SrSi6 (space group Cmcm) | DFT-r2SCAN | imaginary part of the interband dielectric function at 3 eV 30 | imaginary part of the interband dielectric function at 5 eV 11
Ca3RhSn (space group Fmmm) | DFT-r2SCAN | imaginary part of the interband dielectric function at 3 eV 8.7 | imaginary part of the interband dielectric function at 5 eV 5.6
Au3Zn2Ga2 (space group C2/m) | DFT-r2SCAN | imaginary part of the interband dielectric function at 0.5 eV 67 | imaginary part of the interband dielectric function at 0.75 eV 54 | imaginary part of the interband dielectric function at 1 eV 43 | imaginary part of the interband dielectric function at 1.25 eV 35 | imaginary part of the interband dielectric function at 1.5 eV 26 | imaginary part of the interband dielectric function at 2 eV 19
Mg2Pt3Al (space group Cmmm) | DFT-r2SCAN | imaginary part of the interband dielectric function at 0.5 eV 23 | imaginary part of the interband dielectric function at 0.75 eV 26 | imaginary part of the interband dielectric function at 1 eV 29 | imaginary part of the interband dielectric function at 1.25 eV 20 | imaginary part of the interband dielectric function at 1.5 eV 16 | imaginary part of the interband dielectric function at 2 eV 14
Cd3In (space group Pm-3m) | DFT-r2SCAN | imaginary part of the interband dielectric function at 0.5 eV 147 | imaginary part of the interband dielectric function at 0.75 eV 66 | imaginary part of the interband dielectric function at 1 eV 35 | imaginary part of the interband dielectric function at 1.25 eV 26 | imaginary part of the interband dielectric function at 1.5 eV 24 | imaginary part of the interband dielectric function at 2 eV 10
YPt2O6 (space group P-31m) | DFT-r2SCAN | imaginary part of the interband dielectric function at 0.5 eV 5.9 | imaginary part of the interband dielectric function at 0.75 eV 6.8 | imaginary part of the interband dielectric function at 1 eV 2.9 | imaginary part of the interband dielectric function at 1.25 eV 0.30 | imaginary part of the interband dielectric function at 1.5 eV 0.44 | imaginary part of the interband dielectric function at 2 eV 0.30
CaAuIn4 (space group Pmma) | DFT-r2SCAN | imaginary part of the interband dielectric function at 3 eV 10 | imaginary part of the interband dielectric function at 5 eV 3.0
TiCu6Zn (space group C2/m) | DFT-r2SCAN | imaginary part of the interband dielectric function at 0.5 eV 55 | imaginary part of the interband dielectric function at 0.75 eV 46 | imaginary part of the interband dielectric function at 1 eV 40 | imaginary part of the interband dielectric function at 1.25 eV 39 | imaginary part of the interband dielectric function at 1.5 eV 30 | imaginary part of the interband dielectric function at 2 eV 30
V2PdPt (space group Cmmm) | DFT-r2SCAN | imaginary part of the interband dielectric function at 3 eV 20 | imaginary part of the interband dielectric function at 5 eV 8.2
Sr2Pt2Ga (space group C2/c) | DFT-r2SCAN | imaginary part of the interband dielectric function at 0.5 eV 53 | imaginary part of the interband dielectric function at 0.75 eV 40 | imaginary part of the interband dielectric function at 1 eV 30 | imaginary part of the interband dielectric function at 1.25 eV 32 | imaginary part of the interband dielectric function at 1.5 eV 23 | imaginary part of the interband dielectric function at 2 eV 14
SrMg5Ag2 (space group Immm) | DFT-r2SCAN | imaginary part of the interband dielectric function at 3 eV 4.4 | imaginary part of the interband dielectric function at 5 eV 1.4
ScCrNi4 (space group F-43m) | DFT-r2SCAN | imaginary part of the interband dielectric function at 0.5 eV 90 | imaginary part of the interband dielectric function at 0.75 eV 91 | imaginary part of the interband dielectric function at 1 eV 63 | imaginary part of the interband dielectric function at 1.25 eV 40 | imaginary part of the interband dielectric function at 1.5 eV 30 | imaginary part of the interband dielectric function at 2 eV 19